Pt3Se2 (R32)
functional: r²SCAN
ρλ along the c-axis: 16.57 10⁻¹⁶ Ω m²

CaAs2 (P21/m)
functional: SevenNet-0 (machine-learned potential)
remark: doubtful: it relaxed to a cell whose proportions differ from the given one's by over 8%
polycrystalline shear modulus in the Voigt-Reuss-Hill approximation: 19.02 GPa
aggregate Young's modulus Y (VRH): 49.52 GPa
isotropic Poisson ratio (VRH): 0.302
longitudinal sound velocity v_l (polycrystalline): 3.880 km/s
aggregate shear-wave velocity V_S: 2.067 km/s
θ_D^el: 239.7 K

MgAuCu2 (I4/mmm)
functional: MACE-MPA-0 (machine-learned potential)
polycrystalline shear modulus in the Voigt-Reuss-Hill approximation: 40.25 GPa
aggregate Young's modulus Y (VRH): 106.8 GPa
elastic constant C11: 134.1 GPa
elastic constant C12: 89.02 GPa
elastic constant C13: 87.74 GPa
elastic constant C33: 126.9 GPa

Na6Al2As3P (Cm)
functional: r²SCAN
remark: doubtful: two programs disagree under PBEsol
directional harmonic mean hole mass ⟨1/m_h*⟩⁻¹: 1.537 m0

VCdI4 (C2/m)
functional: LDA
remark: doubtful: it includes the strain energy of another functional's geometry
heat of formation: -0.8 eV/atom

TiMoGe2Si2 (Amm2), -1% uniaxial strain along [001]
functional: LDA
electronic density of states near the Fermi level (within about 0.2 eV): 0.429 states/eV per atom
energy relative to the unstrained structure: 1.489 meV atom⁻¹
tension-positive uniaxial stress: -3.326 GPa

InAu2Sb (R-3m), +2.4% uniaxial strain along [1-100]
functional: LDA
remark: doubtful: it relaxed to a cell whose proportions differ from the given one's by over 8%
cell volume per atom: 22 Å3/atom

Hg2Be4S3Se3 (P3m1)
functional: HSE
calculated minimum direct band gap: 2.016 eV

Al4N3P (Pm), +1.5% biaxial strain in the (001) plane
functional: GGA-PBEsol
cell volume per atom: 13 Å3/atom

ScHfIr2 (P4/mmm)
functional: LDA
heat of formation: -1.0 eV/atom

Ag3PdAuSn (P1)
functional: PET-OMat-S (machine-learned potential)
aggregate shear-wave velocity V_S: 1.410 km/s
θ_D^el: 180.7 K

Ti2NbIr (Ama2)
functional: r²SCAN
calculated band gap: 0.0 eV

MgPdO3 (P6322)
functional: r²SCAN
calculated band gap: 1.8 eV

LiCa2AgBr6 (R3), +3% uniaxial strain along [1-100]
functional: r²SCAN
calculated band gap: 3.8 eV

Li2MgZnSb2 (P-4m2)
functional: GGA-PBEsol
minimum optical phonon frequency ω_min at the Γ point (imaginary modes negative): 59.24 cm-1

Ta2PtGa3 (R-3m), on the lattice of Ta2PtCu3
functional: HISS
calculated band gap: 0.0 eV